| crystal | system | theory | remark | standard deviation over samples of the lowest formation energy plus long-range migration barrier (charge +2) [eV] |
|---|---|---|---|---|
| an O vacancy in amorphous In-Ga-Zn oxide (In:Ga:Zn = 5:1:6) | Fermi level at the conduction band minimum, against ½O2 | HISS | a learned potential made the glass; not checked against measurements | 0.35 |